Calculated properties

PBEsol gives In2AlSb3 (indium aluminum antimonide) [I-4m2, no. 119] a volume of 32.7 Å³/atom.

PBE+D3(BJ) gives ordered HfS0.5SeTe0.5 [Cm, no. 8] (+1.2% [001] uniaxial strain) a longest distance from S to its first shell of neighbours of 2.563 Å and a mean transverse strain of -0.226 %.

PBE+D3(BJ) gives BiVS4 (bismuth vanadium sulfide) [P2/m, no. 10] (+1.5% [010] uniaxial strain) a magnetic moment of 0.03 μB/atom.

PBE predicts that tetragonal HfO2 has a lowest optical phonon at the zone centre (negative if imaginary) of 51.86 cm⁻¹.

PBE gives Pr2Ni5B4 (praseodymium nickel boride) [C2/m, no. 12] a lattice constant a of 9.787 Å, a lattice constant b of 5.125 Å, a lattice constant c of 6.794 Å and a β of the conventional cell of 125.6 °.

PW91 predicts that a sheet of MoVS4 (-0.8% uniaxial strain in its plane, at right angles to a shortest lattice vector) has a density of states within about 0.2 eV of the Fermi level of 0.527 states/eV per atom.

PBE+D3(BJ) gives a nanosheet of ordered VSe0.75S0.75Te0.5 a mean distance to the nearest neighbour of 2.430 Å, a height between the outermost atoms of 9.581 Å, a lattice constant a of 3.306 Å, a lattice constant b of 5.741 Å and a mean distance from the V site to its 6 nearest neighbours of 2.483 Å.

r2SCAN gives GaAlNAs [R3m] (+1.5% biaxial strain in the (0001) plane, other dimensions held) a density of states within about 0.2 eV of the Fermi level of 0.113 states/eV per atom, an energy relative to the unstrained cell of 4.912 meV/atom and a mean in-plane stress, positive in tension of 3.119 GPa.

r2SCAN gives InNbO4 (indium niobium oxide) [P-4m2, no. 115] (pressure: 2 GPa) an electron effective mass of 0.74 m_e.

LDA gives MgRuO3 (magnesium ruthenium oxide) [R-3, no. 148] a density of states within about 0.2 eV of the Fermi level of 0.896 states/eV per atom, a spin polarisation near the Fermi level of 9.50 % and a largest spin moment on one atom of 0.253 μB.

SCAN predicts that PdGe (palladium germanide) [P6_3/mmc, no. 194] (starting prototype: wurtzite) (remark: doubtful: it includes the strain energy of another functional's geometry) has an energy relative to the Pnma structure of 363.4 meV/atom.

Experiment gives InGaO3 (β-Ga2O3 type, C2/m) a band gap of 3.3 eV (approximate). HSE06@PBE gives InGaO3 (indium gallium oxide) [R-3, no. 148] a calculated band gap of 2.95 eV.

PBE gives a nanosheet of ordered GaSe0.5S0.5 a mean distance to the nearest neighbour of 2.415 Å, a height between the outermost atoms of 4.957 Å, a lattice constant a of 3.734 Å, a lattice constant b of 19.38 Å and a mean distance from the Ga site to its 4 nearest neighbours of 2.447 Å.

LAK predicts that Bi2AuAlSe5 (bismuth gold aluminum selenide) [P3m1, no. 156] (constrained to the Y2AuAlSe5 lattice) has a calculated band gap of 0.00 eV.

PBEsol predicts that CaZrPd2Pb [Cmmm] (at 2 GPa) has a lattice constant a of 10.52 Å, a lattice constant b of 10.97 Å, a lattice constant c of 3.491 Å, a density of 9.086 g/cm³ and a mean distance to the nearest neighbour of 2.781 Å.

rVV10 predicts that NbW3Se4Te4 [P3m1, no. 156] has a density of states within about 0.4 eV of the Fermi level of 0.270 states/eV per atom.